DFT results

Task: estimate the HSE06+D3 result for In2GeSe (I-42d).
Answer: magnetic moment per atom 0.00 μB per atom

Q: What does r2SCAN give for GaAsO4 (P2/c)?
A: The magnetic moment per atom is 0.00 μB per atom.

Q: What does r2SCAN give for SnGaZnSb3 (I-42d)?
A: The magnetic moment per atom is 0.00 μB per atom.

Task: estimate the r2SCAN+rVV10 result for YCo2Si2 (I4/mmm).
Answer: magnetic moment per atom 0.00 μB per atom

Task: estimate the HSE06 result for perovskite MgGeO3 (Pnma).
Answer: magnetic moment per atom 0.00 μB per atom

Q: What does r2SCAN give for phoenicochroite (CrPb2O5)?
A: The magnetic moment per atom is 0.00 μB per atom.

Task: estimate the vdW-DF-cx result for Bi2GeTe4 (R-3m).
Answer: magnetic moment per atom 0.00 μB per atom

Task: estimate the r2SCAN result for Ti4N5 (C2/m).
Answer: magnetic moment per atom 0.00 μB per atom

Q: What does r2SCAN give for Zr7N8 (P-1)?
A: The magnetic moment per atom is 0.00 μB per atom.

Task: estimate the r2SCAN result for YZr5N4 (C2/m).
Answer: magnetic moment per atom 0.00 μB per atom

Task: estimate the r2SCAN+U result for Li3Co2GaO6 (C2/m).
Answer: magnetic moment per atom 0.00 μB per atom

Q: What does r2SCAN give for Os2YSi2 (I4/mmm)?
A: The magnetic moment per atom is 0.00 μB per atom.